First-principles data

spin-polarized r2SCAN+rVV10 on geometries relaxed without spin gives a shorted capacitor of (0001)-oriented wurtzite-type Al0.67Sc0.33N with (001)-oriented, SrO-terminated SrNbO3 electrodes (8 cation planes thick, ordered alloy with zigzag chains of the rarer cation, cubic perovskite SrNbO3 strained to fit the film, abrupt single-domain model) (remark: the same calculation in HSE06 missed its lab check; an electrode reconstructed; carriers spilled into the film in r2SCAN+rVV10, so barriers and fields reflect a pinned band edge, not the interface) an electron SBH at the interface on the tail side of the polarization vector of 1.39 eV, a Φ_n (P pointing toward the interface) of -0.99 eV, a hole barrier height for polarization directed away from the interface of 1.02 eV and a Φ_p (P pointing toward the interface) of 3.40 eV. r2SCAN-D4//ωB97X-D3(BJ) predicts that the gas-phase dissociative electron attachment e⁻ + Hdmap → (CH3)2NCH2C(CH3)OH + H⁻ (parent molecule: 1-dimethylamino-2-propanol) (remark: not checked against measurements) has a thermochemical reaction threshold ΔE(0 K) of 2.94 eV. LAK on r2SCAN geometries predicts that a Zn atom (neighbours O at 1.88, 1.88 and 1.99 Å; nearest metal Zn at 2.76 Å; 2.18 Å from the defect) at an O vacancy (charge +1; the missing O was bonded to 1 Ga and 3 Zn; nearest metals Ga at 1.7 Å, Zn at 1.9 Å, Zn at 2.2 Å, Zn at 2.7 Å and Zn at 3.3 Å) in amorphous Ga-Zn oxide (Ga:Zn = 1:5) (remark: not checked against measurements; a learned potential made the glass; the structure isn't a minimum in HSE06; the isotropic part lacks core polarization; this form is never the stable one in HSE06) has an isotropic ⁶⁷Zn hyperfine coupling constant of 2.4 MHz, a principal ⁶⁷Zn HFCC (smallest in magnitude) of 1.9 MHz, a ⁶⁷Zn hyperfine principal value (intermediate in magnitude) of -2.0 MHz and a principal value of A(⁶⁷Zn) with the largest magnitude of 7.4 MHz. PBEsol on HSE06 geometries predicts that a Ge vacancy in rutile GeO2 (charge -1, spin 1/2, about Cs symmetry, nucleus: Ge with 6 O at 1.85 to 1.93 Å, 2.7 Å from the atom with the most spin) (remark: the state is in doubt) has a germanium-73 quadrupole coupling constant (QCC) of 11.2 MHz and a net spin within the atom's Voronoi cell of -0.001 electrons. rev-vdW-DF2 gives *CH2CHOH → *CH2COH + *H over Ni(111) (remark: this method missed its lab check) a transition-state energy relative to the adsorbed reactant of 0.49 eV and an E_TS relative to the gas-phase reactant of -0.58 eV. RPBE//r2SCAN+rVV10 gives the reaction Cl* + H* → HCl(g) (recombinative desorption) at neighbouring atoms of two dimers in one row (Si-Cl and Si-H) on otherwise H-covered Si(001)-2×1 (2.36 nm² cell) (remark: not checked against measurements) a reaction energy with products at infinite separation of 2.75 eV. PBE0-D3(BJ)//ωB97X-D3(BJ) predicts that gaseous BH(OMe) (name: hydrido(methoxo)boron) (remark: not checked against measurements) has an ionisation energy (vertical) of 8.09 eV, an adiabatic ionisation potential (AIP) of 6.48 eV, an adiabatic electron affinity (EA_a) of -0.01 eV and a vertical electron detachment energy of the anion of 0.25 eV. HSE gives a Sb atom occupying a Hf lattice site in ordered Hf0.5Zr0.5O2 (space group Pc, monoclinic) (polar orthorhombic phase, Hf and Zr in alternate (001) planes, charge -2, spin 1/2, about C1 symmetry, nucleus: O with 1 Hf at 2.01 Å and 2 Zr at 2.08 to 2.17 Å, 2.17 Å from the atom with the most spin) (remark: this charge is never the stable one; a lower, rearranged state exists) a smallest-magnitude principal value of the ¹⁷O hyperfine tensor of 3.06 MHz, a ¹⁷O A-tensor eigenvalue of intermediate magnitude of 4.67 MHz, a ¹⁷O principal hyperfine coupling constant (largest in magnitude) of -11.3 MHz and an A_iso^core(¹⁷O) of 2.30 MHz.